First-principles data

Within GGA-PBE, LiScF4 [R-3m] (+3% shear strain between [0001] and [1-100]) is found to have a ΔE vs. the undeformed cell of 1.083 meV atom⁻¹ and a shear stress σs of 1.027 GPa. Within PET-MAD-S 1.6 (machine-learned potential), MgCd3Zn2S6 [P3m1] (remark: without LO-TO splitting) is found to have a highest Γ-point phonon frequency of 400 1/cm.